First-principles data

## the reaction CH2C(C)CH2* → CH2CC* + CH2* on Al-terminated Al3Ta(110)
RPBE//rev-vdW-DF2 results
remark: not checked against measurements
reaction energy (each species adsorbed separately): 0.49 eV

## N2H4* + Cl* → NH2NH* + HCl* on Mo(321)
rev-vdW-DF2 results
remark: not checked against measurements
reaction energy (each species adsorbed separately): 1.64 eV

## O-transfer step from adsorbed N2O to the Ru(0001) surface, N2O* → N2* + O*
rev-vdW-DF2 results
remark: not checked against measurements
reaction energy (each species adsorbed separately): -2.83 eV

## bond-breaking step CH3CH2OH* → CH2CH2OH* + H* on fluorine-precovered iridium (111), 11.6 F nm⁻², A = 1.03 nm²
rev-vdW-DF2 results
remark: not checked against measurements
reaction energy (each species adsorbed separately): -0.12 eV

## surface dissociation step AlH(CH3)* + * → Al(CH3)* + H* on Al/Sc-terminated Al3Sc(111)
optB88-vdW//rev-vdW-DF2 results
remark: this method puts whole depositions too far uphill
reaction energy (each species adsorbed separately): -0.02 eV

## H-transfer step from adsorbed CH3NC(CH3)NCH to the Ni(111) surface, CH3NC(CH3)NCH* → CH3NC(CH3)NC* + H*
optB88-vdW//rev-vdW-DF2 results
remark: not checked against measurements
reaction energy (each species adsorbed separately): -0.38 eV

## amorphous TiO2 surface with an OH density of 4.1 nm⁻², reaction C4H10O3P* + H2 → BuPO3H2 + H* at a full inhibitor layer of butylphosphonic acid (bound by BuPO3H2 + OH* → PC4H10O3* + H2O; 3.4 per nm²), supercell area of 1.46 nm²
HSE06-D3(BJ)//r²SCAN+rVV10 results
remark: r2SCAN+rVV10 missed its lab check on layers' densities and losses; one patch of a glass that a learned potential made
reaction energy (from the separated reactants to the adsorbed products): 1.76 eV
reaction energy (from the separated reactants to the separated products): 3.33 eV
desorption energy of the gaseous product: 1.57 eV

## reaction Mo(CO)* → Mo* + CO* on Si-terminated hexagonal MoSi2(10-11)
optB88-vdW//rev-vdW-DF2 results
remark: this method puts whole depositions too far uphill
reaction energy (each species adsorbed separately): 0.20 eV

## step in which surface-bound Al(N(CH3)2)3 and Ti(CH3)Cl3 react to leave Al(N(CH3)2)3Cl and Ti(CH3)Cl2 bound to the aluminum-terminated (110) face of gamma-TiAl
rev-vdW-DF2 results
remark: this method puts whole depositions too far uphill
reaction energy (each species adsorbed separately): 0.36 eV

## CH3C(CH2)NC(CH3)NC(CH2)CH3* decomposition to CH3C(CH2)NC(CH3)NCCH3* + CH2* on an Ni-terminated δ-Ni2Si(100) slab with axes labelled so that b < a < c
r²SCAN+rVV10//rev-vdW-DF2 results
remark: not checked against measurements
reaction energy (each species adsorbed separately): 1.19 eV

## Si28B6P4O75 glass (a borophosphosilicate with Si, B and P in the atomic proportions 14:3:2), reaction P-O + NH3 → P-NH2 + H-O of one molecule with one P-O bond, attack on P in one PO4 unit, breaking a representative 1.56 Å bond to the O that bridges 1 P and 1 Si at 151°
r²SCAN+rVV10 results
remark: this method missed its lab check on reaction energies; the glass is a bond-switching model
reaction energy (from the free gas and the empty glass, negative if favourable): -0.10 eV

## adsorbate-free RuAl(110), etch step ClF3(g) → Cl (on 1 Al and 2 Ru) + F (on 1 Al and 2 Ru) + F (on 1 Ru) + F (on 2 Al) (ClF3 breaking its Cl-F bond), cell area 1.00 nm²
RPBE//r²SCAN+rVV10 results
remark: not checked against measurements; its electronic state is in doubt; r2SCAN+rVV10's magnetism here may be an artefact
reaction energy (from the separated reactants to the product): -8.21 eV

## SiF4* dissociation to SiF3* + F* on Si-terminated IrSi(011) (cell axes ordered b < a < c)
RPBE//rev-vdW-DF2 results
remark: not checked against measurements
reaction energy (each species adsorbed separately): -0.99 eV

## the reaction TaNI4* → TaI4* + N* on N-terminated ε-TaN(10-11)
optB88-vdW//rev-vdW-DF2 results
remark: this method puts whole depositions too far uphill
reaction energy (each species adsorbed separately): 0.69 eV

## amorphous Zr2Al2O7 network, reaction Zr-O + HF → Zr-F + H-O of one molecule with one Zr-O bond, one site selected for a low-lying product, d(Zr–O) = 2.22 Å, ∠Zr–O–Zr = 87° and 104° involving this bond, attacked Zr with 7 O neighbors, leaving O with 3 Zr
PBE0-D3(BJ) on r²SCAN+rVV10 geometries results
remark: the same calculation in r2SCAN+rVV10 missed its lab check on reaction energies; a learned potential made the glass; other bonds change too; the search is unsure in glasses with a metal; the molecule splits at another bond first
reaction energy (from the free gas and the empty glass, negative if favourable): -1.31 eV

## reaction Rh(EtCp)(CO)* → Rh(CO)* + (EtCp)* on Rh(111)
optB88-vdW//rev-vdW-DF2 results
remark: this method puts whole depositions too far uphill
reaction energy (each species adsorbed separately): 0.06 eV